{"formula": "amorphous In-Ga-Zn-O (In:Ga:Zn = 4:2:3)", "case": "In atom (neighbours O at 2.10, 2.21, 2.25 and 2.32 Å; H at 1.75 Å; nearest metal Ga at 3.06 Å; 1.75 Å from the defect) at interstitial H (charge -1; as H on metal; nearest metals In at 1.7 Å, In at 2.1 Å, Zn at 2.9 Å, Ga at 3.0 Å and In at 3.1 Å)", "xc": "HSE06 on r2SCAN geometries", "remark": "such values missed their lab check, which had only other elements; a learned potential made the glass; usually not the lowest form at this charge", "quadrupole coupling C_Q of ¹¹⁵In [MHz]": -452, "field-gradient asymmetry η": 0.35}
{"formula": "NH3(a) + Br(a) → NH2(a) + HBr(a) on an ε-TaN(10-11) slab terminated by N atoms", "xc": "optB88-vdW//rev-vdW-DF2", "remark": "the same calculation in rev-vdW-DF2 missed its lab check; probably too high; only an estimate, as no saddle converged", "activation barrier from the separately adsorbed reactants [eV]": 2.03}
{"formula": "amorphous SiO2 with 4.1 OH per 100 Å² of surface", "case": "reaction O-H* + AlMe2(OiPr) → O-AlMe2* + iPrOH (AlMe2(OiPr) = isopropoxodimethylaluminium), 1.45 nm² supercell, gas pressure 10 Pa", "xc": "transition-state theory on HSE06-D3(BJ)//r2SCAN+rVV10", "remark": "r2SCAN+rVV10 missed its lab check on sticking probabilities; an upper limit; no saddle was found; one patch of a glass that a learned potential made; the slab has a lower form", "log10 of the net rate per site in s⁻¹, ignoring competing reactions (150 °C)": 4.4, "log10 of the net rate per site in s⁻¹, ignoring competing reactions (250 °C)": 4.3, "log10 of the net rate per site in s⁻¹, ignoring competing reactions (350 °C)": 4.3, "log10 of the net rate per site in s⁻¹, ignoring competing reactions (450 °C)": 4.3}
{"formula": "H-terminated Si(001)-(2×1) with nonrebonded SB steps", "case": "reaction AsH3(g) + H* → AsH2* + H2(g) (exchange with a surface group; the two bonds swap partners) at a surface Si atom at a step's edge, surface cell area 4.73 nm²", "xc": "rev-vdW-DF2//r2SCAN+rVV10", "remark": "not checked against measurements", "activation barrier (from the adsorbed state) [eV]": 1.89, "transition-state energy (relative to the separated reactants) [eV]": 1.67, "reverse barrier (from the adsorbed products) [eV]": 2.02, "overall barrier (largest rise from any state to a later one, desorption included) [eV]": 1.89}
{"formula": "OH-terminated m-HfO2(-111) (terminal OH: 2.3 nm⁻², bridging OH: 2.3 nm⁻²)", "case": "C atom (bonded to 2 H, N and C) of intact adsorbed (3-aminopropyl)triethoxysilane, 0.76 nm⁻² coverage", "xc": "r2SCAN ΔSCF on r2SCAN+rVV10 geometries", "remark": "its lab check passed, but had no case like this; partly dissociated, with a bond stretched by over 18%; a bond of the surface opens", "core-level C 1s binding energy (from the vacuum level of the adsorbate-free surface, calibrated to one measured line) [eV]": 291.04}
{"formula": "adsorbed CHCHC on the Si-terminated (011) facet of IrSi (axes chosen so that b < a < c)", "xc": "r2SCAN+rVV10//rev-vdW-DF2", "remark": "the same calculation in rev-vdW-DF2 missed its lab check", "formation energy (against CH4(g) and H2(g)) [eV]": 4.24}
{"formula": "Si3N4/GaN (polar faces)", "case": "N atom (bonded to 3 Si at 1.69 to 2.14 Å; 2.7 Å from the defect's centre; 3.4 Å into the amorphous Si3N4 from the interface at the Ga face (0001) of GaN) at an N vacancy (charge -1; 3.7 Å into the amorphous Si3N4 from the interface at the Ga face (0001) of GaN) in a stack", "xc": "r2SCAN ΔSCF on HSE06 geometries", "remark": "atoms' shifts narrowly missed their lab check; one small model of the interface; includes a wider rearrangement of the stack; atoms move off their sites; includes this model's interface dipole; not converged with the cell's size", "core-level N 1s binding-energy shift (relative to the mean line inside the GaN without the defect) [eV]": -1.31}
{"formula": "pair of neutral Ga and Ir atoms in vacuum", "case": "classical trajectories on the repulsive branch of the lowest potential curve found, at the stated c.m. energy", "xc": "scalar-relativistic r2SCAN", "remark": "not checked against measurements", "momentum-transfer cross section (at 100 eV) [Å²]": 4.52, "momentum-transfer cross section (at 300 eV) [Å²]": 2.93, "momentum-transfer cross section (at 1000 eV) [Å²]": 1.67, "momentum-transfer cross section (at 3000 eV) [Å²]": 0.944}
{"formula": "gaseous Mg(OMe)2⁻", "case": "doublet, anion of: dimethoxomagnesium", "xc": "ωB97X-D3(BJ)", "Hirshfeld charge on the Mg atom [e]": 0.11, "least positive Hirshfeld charge on one methoxo ligand [e]": -0.56, "most positive Hirshfeld charge on one methoxo ligand [e]": -0.54, "Hirshfeld spin population on the Mg atom": 0.88, "lowest Hirshfeld spin population on one methoxo ligand": 0.04, "highest Hirshfeld spin population on one methoxo ligand": 0.08}
{"formula": "electron-impact fragmentation of SnCl3 gas into the cation SnCl2⁺ and the atomic anion Cl⁻", "xc": "CCSD(T)//ωB97X-D3(BJ)", "remark": "not checked against measurements", "thermochemical threshold energy at 0 K [eV]": 8.25}
{"formula": "T-phase (P42/nmc) ZrO2 (110) film with 4 layers of metal ions and vacuum on both sides", "case": "Miller indices referred to a 3.6 × 3.6 × 5.2 Å cell, 2 H2O adsorbed per 26 Å² surface cell on each side", "xc": "r2SCAN+rVV10", "remark": "not checked against measurements; the bare film was held to its symmetry; sensitive to the arrangement of H", "change in ionisation energy from the bare film (from the bulk band edge, mean of both faces) [eV]": -2.20}
{"formula": "aqueous [Ni(OH)2(H2O)4]⁺", "case": "octahedral, doublet", "xc": "ωB97M-V/SMD//B3LYP-D4 with 12 explicit outer waters", "mean total intrinsic atomic orbital charge on the outer waters [e]": 0.27}
{"formula": "gas-phase formation of Ti(C2H5)Cl3 and Zn(C2H5)Cl from TiCl4 and Zn(C2H5)2 via ligand exchange", "xc": "ωB97M-V//ωB97X-D3(BJ)", "remark": "not checked against measurements", "reaction enthalpy at 298 K [kJ/mol]": -28.4, "Gibbs energy of reaction at 100 °C and 1 bar [kJ/mol]": -34.5, "Gibbs energy of reaction at 200 °C and 1 bar [kJ/mol]": -36.2, "Gibbs energy of reaction at 300 °C and 1 bar [kJ/mol]": -37.9, "Gibbs energy of reaction at 400 °C and 1 bar [kJ/mol]": -39.7}
{"formula": "cleavage of bromine from surface-bound MoBr4, with MoBr3 and Br both staying adsorbed, on tetragonal MoSi2(112) terminated by silicon", "xc": "harmonic transition-state theory on optB88-vdW//rev-vdW-DF2", "remark": "the same calculation in rev-vdW-DF2 missed its lab check on barriers; it probably has a faster way to split", "log10 of the forward rate constant in s⁻¹ (200 °C)": 12.2, "log10 of the forward rate constant in s⁻¹ (300 °C)": 12.2, "log10 of the forward rate constant in s⁻¹ (400 °C)": 12.3, "log10 of the backward rate constant in s⁻¹ (300 °C, per site at unit coverages)": -4.4, "log10 of the reaction probability per collision from the gas (300 °C)": 0.0}
{"formula": "Si dangling bond with two N and one O back bonds near the Si(001)/Si2N2O interface", "case": "3.4 Å into the amorphous Si2N2O from interface 2, total charge 0, reaction: Si-H + H2O → Si-OH + H2", "xc": "r2SCAN+rVV10", "remark": "one path at one site in one model; not checked against measurements", "forward barrier [eV]": 1.75, "reverse barrier [eV]": 2.29, "reaction energy (final less initial state) [eV]": -0.54}
{"formula": "pseudomorphic Al0.25Ga0.75N on GaN(0001)", "case": "N atom (bonded to 4 Ga at 1.94 to 1.95 Å; 1.0 Å into the GaN from the interface at the N face (000-1) of GaN) in a stack", "xc": "HSE06 ΔSCF", "remark": "atoms' shifts narrowly missed their lab check; one small model of the interface; the alloy is an ordered stand-in", "core-level N 1s binding-energy shift (relative to the mean line inside the GaN) [eV]": -0.05}